Calculated properties

compound	space group	case	functional	remark	result
an extra C atom in amorphous TaC	-	mean over cells, without zero-point energy	r2SCAN	not checked against measurements; a cell of the glass isn't fully settled; the settled glass's own saddles weren't calculated, which makes the barrier unsure; the chain of hops may not join up in DFT; exchange with the host's own atoms wasn't searched, and may be easier; for H in metallic glasses such barriers are mostly above the measured ones; a learned potential made the glass	activation energy of permeation (per atom, from diamond) 2.82 eV
ordered Ga$_{0.5}$Al$_{0.5}$Sb	P$\bar{4}$m2	Al-site Mo ($\mathrm{Mo_{Al}}$), chemically ordered alloy	r2SCAN+rVV10	this charge state isn't settled	Bader charge of the Mo atom (defect charge 0) 0.56 e
θ-Al$_{2}$O$_{3}$	-	N–H defect pair ($\mathrm{N_{O}}$–$\mathrm{H_{i}}$), lowest-energy structure taken separately for each charge	HSE06	not checked against measurements	lowest principal value of the elastic dipole (positive if it expands the crystal) (charge 0) 2.5 eV; middle principal value of the elastic dipole (positive if it expands the crystal) (charge 0) 4.1 eV; highest principal value of the elastic dipole (positive if it expands the crystal) (charge 0) 6.8 eV
In-Ga-O in the amorphous phase (In:Ga at. ratio 1:2)	-	Ga atom (bonded to 4 O; 3.43 Å from the defect) at an O vacancy (charge 0; the missing O was bonded to 3 Ga; nearest metals Ga at 1.6 Å, Ga at 2.0 Å, Ga at 2.1 Å, In at 3.3 Å and Ga at 3.4 Å)	r2SCAN	not checked against measurements; a learned potential made the glass; includes a lasting rearrangement of the glass; with the core hole its sign may differ	initial-state Ga 1s binding-energy shift (relative to its element's mean in the defect-free film) 0.09 eV; initial-state Ga 1s binding-energy shift (relative to the same atom without the defect) -0.07 eV
amorphous In-Ga-Zn oxide (In:Ga:Zn = 3:1:2)	-	O atom (neighbours Ga at 1.85 Å (which has 4 O), Zn at 2.00 Å (3 O), In at 2.05 Å (5 O), Zn at 2.42 Å (6 O); 2.78 Å from the defect) at an O vacancy (charge 0; the missing O was bonded to 1 In and 2 Zn; nearest metals Zn at 1.7 Å, Zn at 1.8 Å, In at 1.8 Å, In at 3.2 Å and Ga at 3.5 Å), 1 eV broadening, energy scale calibrated to ZnO's measured peak	LAK with a full core hole on r2SCAN geometries	not checked against measurements; a learned potential made the glass	peak cross-section of the O K-edge absorption (1st of 5 peaks) 1.07 Mb; peak cross-section of the O K-edge absorption (2nd of 5 peaks) 0.93 Mb; peak cross-section of the O K-edge absorption (3rd of 5 peaks) 0.61 Mb; peak cross-section of the O K-edge absorption (4th of 5 peaks) 0.62 Mb; peak cross-section of the O K-edge absorption (5th of 5 peaks) 0.35 Mb
zinc-blende GaSb	F-43m	Sn on Sb's site, charge -1, no free-carrier scattering, 1e20 defects/cm³	PBEsol (partly with r2SCAN force constants) + T-matrix and Boltzmann transport	the same calculation in r2SCAN missed its lab check on dopants that give free carriers; the defect's scattering is probably a little low; the host's gap nearly or wholly closes in this functional	lattice thermal conductivity at 300 K (free paths limited by boundaries to 20 nm) 3.82 W/(m K); lattice thermal conductivity at 300 K (free paths limited by boundaries to 100 nm) 8.30 W/(m K); lattice thermal conductivity at 300 K (free paths limited by boundaries to 1000 nm) 16.8 W/(m K)
Si(111) fully capped with H on top Si sites, 5.2 nm⁻² of which have been exchanged for Cl	-	one impact of a neutral 50 eV Ar atom, perpendicular incidence, target point 0.1 Å from the highest Si, line 0.10 Å from H lying 1.5 Å above the top and 0.10 Å from Si lying at the top, substrate at 0 K, snapshot at the projectile's force maximum	RPBE on r2SCAN geometries	not checked against measurements; one trajectory, not a mean	potential energy (relative to the slab at rest and the projectile far away) 12.86 eV
In-Zn-O in the amorphous phase (In:Zn at. ratio 5:1)	-	O atom (bonded to 4 In at 2.09 to 2.34 Å), pristine, quenched model 3	r2SCAN	such values missed their lab check; a learned potential made the glass	quadrupole coupling C_Q of ¹⁷O 2.59 MHz; field-gradient asymmetry η 0.54
fluorinated anatase TiO2(101), with 5.2 terminal F and 5.2 bridging F per nm²	-	etch step *TiF + *O + HF(g) + H2O(g) → *TiF-F + *O-H + H2O(g), where F is shared with Ti (HF splitting its H-F bond over TiF and O, with H2O as the proton's relay), at a site with one Ti that starts bonded to O at 1.86, O at 1.93, O at 1.93, O at 1.96, O at 2.00 and F at 1.98 Å, 1.16 nm² cell	rev-vdW-DF2//r2SCAN+rVV10	not checked against measurements; a barrierless path may exist; a higher saddle may lie on the way; the product is barely a minimum; the saddle covers only a later part of the step; the saddle covers only part of the step	reverse barrier (from the adsorbed products) 0.00 eV
Si(001) with an overlayer of SiO$_{2}$ (model 2)	-	O atom (bonded to 2 Si at 1.62 Å with an angle of 132°; 3.2 Å from the defect's centre; 4.8 Å into the amorphous SiO2 from the other interface) at interstitial H (charge -1; 3.8 Å into the amorphous SiO2 from the interface) in a stack	PBEsol ΔSCF on HSE06 geometries	atoms' shifts narrowly missed their lab check; one small model of the interface	core-level O 1s binding-energy shift (relative to the same atom without the defect) -0.47 eV; initial-state part of the O 1s shift (relative to the same atom without the defect) -0.47 eV; final-state (screening) part of the O 1s shift (relative to the same atom without the defect) 0.00 eV
In-Zn-O in the amorphous phase (In:Zn at. ratio 1:2)	-	In atom (bonded to 5 O; 3.53 Å from the defect) at an O vacancy (charge 0; the missing O was bonded to 2 In and 2 Zn; nearest metals In at 1.5 Å, Zn at 1.9 Å, Zn at 2.4 Å, In at 2.5 Å and Zn at 2.9 Å)	HSE06 on r2SCAN geometries	such values missed their lab check, which had only other elements; a learned potential made the glass; includes a lasting rearrangement of the glass	quadrupole coupling C_Q of ¹¹⁵In 145 MHz
the reaction WO(C2H5)F3* + H* → WOF3* + C2H6* on W(110)	-	-	rev-vdW-DF2	this method puts whole depositions too far uphill	reaction energy (each species adsorbed separately) -0.18 eV
h-BN	-	C–C defect pair ($\mathrm{C_{N}}$–$\mathrm{C_{N}}$), at the measured lattice, charge -1, spin 1/2, about C2v symmetry, nucleus: N with 3 B at 1.41 to 1.45 Å, 2.58 Å from the atom with the most spin	r2SCAN on HSE06 geometries	in a test radical the isotropic part was over 25% off the all-electron value	isotropic ¹⁴N hyperfine coupling a -0.83 MHz; axial ¹⁴N hyperfine coupling b (A∥ = a + 2b) -0.27 MHz
bare tetragonal SrTiO3(001), SrO-ended	-	ordered monolayer of the carboxylic acid C19H38O2 (R-COOH → RCOO* + H*, R = octadecyl, H* on a surface anion), packing density 4.95 molecules/nm², 3 per supercell	r2SCAN+rVV10 on rev-vdW-DF2 geometries	this kind of calculation missed its lab check; such changes were mostly too negative	change in work function on coating (the step in the vacuum level, with no band bending) 2.20 eV
a-InGaZnO$_{4}$ (cooling rate 3 K/ps)	-	H atom (neighbours Ga at 1.80 Å (which has 4 O), In at 1.94 Å (4 O); nearest O at 2.44 and 2.56 Å) at interstitial H (charge -1; as H on metal; nearest metals Ga at 1.8 Å, In at 1.9 Å, Ga at 2.6 Å, In at 2.8 Å and Zn at 3.5 Å)	r2SCAN	such values missed their lab check, which had only other elements; a learned potential made the glass; usually not the lowest form at this charge; includes a lasting rearrangement of the glass	quadrupole coupling C_Q of ²H -0.031 MHz; field-gradient asymmetry η 0.79
elementary step HCHO(ad) → CH$_{2}$(ad) + O(ad) on acac-modified Mo(110) (ligand density 2.3 nm⁻²)	-	1.75 nm² cell, acac: acetylacetonate	rev-vdW-DF2	the layer has a lower arrangement that the search missed	C-O distance in the transition state (breaking bond) 1.92 Å; magnitude of the transition state's imaginary frequency (rigid slab) 483 cm-1; net Bader charge on the adsorbate in the transition state -1.30 e; zero-point correction to the forward barrier -0.07 eV
clean rutile SnO$_{2}$ (110) surface	-	ordered monolayer of the thiol C6H6S (R-SH → RS* + H*, R = phenyl, H* on a surface anion), packing density 4.66 molecules/nm², 2 per supercell	optB88-vdW on rev-vdW-DF2 geometries	not checked against measurements; sensitive to the slab's thickness	reaction energy per molecule (from the uncoated surface and the gas, negative if favourable) -1.71 eV
cubic AsB	-	$\mathrm{Cr_{i}}$ diffusion, path: the lowest for long-range travel, charge +1	HSE06	not checked against measurements	migration barrier 1.73 eV; migration volume (positive if pressure raises the barrier) 4.5 Å³; slope of the migration barrier with tensile biaxial strain in the (001) plane -62 meV/%; slope of the migration barrier with tensile strain under uniaxial stress along [110] (minimum over orientations) -72 meV/%; slope of the migration barrier with tensile strain under uniaxial stress along [110] (maximum over orientations) 11 meV/%
gaseous InClI2	-	name: chlorodiiodoindium	binary-encounter-Bethe (BEB) theory on G0W0 levels//ωB97X-D3(BJ)	not checked against measurements	electron-impact ionization rate coefficient (Maxwellian electrons, kT = 2 eV) 7.1e-16 m³/s; electron-impact ionization rate coefficient (Maxwellian electrons, kT = 3 eV) 5.6e-15 m³/s; electron-impact ionization rate coefficient (Maxwellian electrons, kT = 5 eV) 3.3e-14 m³/s; electron-impact ionization rate coefficient (Maxwellian electrons, kT = 10 eV) 1.5e-13 m³/s
rhombohedral BaO$_{3}$Ti	-	Ti-site Zr ($\mathrm{Zr_{Ti}}$), using elemental reference phases for the atomic chemical potentials	HSE06	a hybrid suits this metal reservoir poorly; not checked against measurements	formation energy with Fermi level in mid gap -0.82 eV; most stable charge with Fermi level in mid gap 0.00 e; formation energy with Fermi level at valence band top (charge 0) -0.82 eV
3C-CSi	-	Si-site Fe ($\mathrm{Fe_{Si}}$), 3C polytype, charge +2, spin 1, about Td symmetry, nucleus: C with 1 Fe at 1.91 Å and 3 Si at 1.92 Å, 1.91 Å from the atom with the most spin, mean of 4 alike	r2SCAN on HSE06 geometries	may be spin-contaminated; in a test radical the isotropic part was over 25% off the all-electron value	isotropic ¹³C hyperfine coupling a -9.73 MHz; axial ¹³C hyperfine coupling b (A∥ = a + 2b) -3.36 MHz
alpha-quartz O$_{2}$Si	P3$_{2}$21	Ge–H defect pair ($\mathrm{Ge_{Si}}$–$\mathrm{H_{i}}$), lowest-energy structure taken separately for each charge	r2SCAN	not checked against measurements	relaxation volume (charge +1, Fermi level at the valence band top) 1.3 Å³; relaxation volume (charge +1, Fermi level at the conduction band bottom) 16.2 Å³; slope of the formation energy with tensile biaxial strain in the (001) plane (charge +1, Fermi level at the valence band top) 1 meV/%; slope of the formation energy with tensile strain under uniaxial stress along [100] (charge +1, Fermi level at the valence band top, minimum over orientations) -18 meV/%; slope of the formation energy with tensile strain under uniaxial stress along [100] (charge +1, Fermi level at the valence band top, maximum over orientations) 12 meV/%
ordered Ga$_{0.75}$Al$_{0.25}$P	P$\bar{4}$3m	Al-site C ($\mathrm{C_{Al}}$), chemically ordered alloy, growth conditions giving the lowest formation energy, Δμ(C) = 0 eV, Δμ(Al) = -1.49 eV with respect to elemental C and Al	r2SCAN with HSE06 band edges	not checked against measurements	formation energy with Fermi level at valence band top (charge +1) 2.39 eV; formation energy with Fermi level at valence band top (charge 0) 3.82 eV; formation energy with Fermi level at valence band top (charge -1) 5.36 eV; formation energy with Fermi level in mid gap 3.53 eV
zinc-blende Si$_{0.5}$Ge$_{0.5}$	-	Si-site Ag ($\mathrm{Ag_{Si}}$), an ordered alloy, charge +1, spin 1, about Cs symmetry, nucleus: Ag with 4 Ge at 2.52 to 2.58 Å, part of the defect, 2.52 Å from the atom with the most spin	HSE06	transition-metal guests' couplings missed their lab check; the orbital term is left out, and may be large	axial ¹⁰⁷Ag hyperfine coupling b (A∥ = a + 2b) 7.39 MHz